Task: estimate the RPBE//r2SCAN+rVV10 result for the etch step (*Ge)3GeCl + HCl(g) → (*Ge)2GeCl2 + *GeH (HCl breaking the Ge-Ge back bond) on slab of Ge(111) whose top-layer atoms are each capped with one H (in-plane cell area of 1.25 nm²) (remark: r2SCAN+rVV10 missed its lab check on barriers).
Answer: Ea (from the adsorbed state) 2.33 eV, TS energy relative to isolated reactants 2.31 eV and ΔE‡_rev 1.24 eV

Task: estimate the HSE06-D3(BJ)//r2SCAN+rVV10 result for the reaction Ta-O-H* + LaCp3 → Ta-O-La(C5H5)2* + CpH (next cycle's ligand exchange; following O-H* + TaCl5 → O-TaCl4* + HCl and then O-TaCl4* + H2O → O-TaCl3(OH)* + HCl and then O-TaCl3(OH)* + H2O → O-TaCl2(OH)2* + HCl and then O-TaCl2(OH)2* + H2O → O-TaCl(OH)3* + HCl and then O-TaCl(OH)3* + H2O → O-Ta(OH)4* + HCl; the grafted Ta is bonded to one O and one OH of the surface) on α-cristobalite SiO2(101) with 4.9 single silanols per nm² (1.63 nm² cell) (remark: r2SCAN+rVV10 missed its lab check on barriers).
Answer: activation energy Ea measured from the adsorbed state 0.36 eV, TS energy relative to isolated reactants -1.26 eV, activation barrier for the reverse reaction, starting from the adsorbed products 0.43 eV and overall energy barrier including desorption (largest rise from any state to a subsequent one) 0.76 eV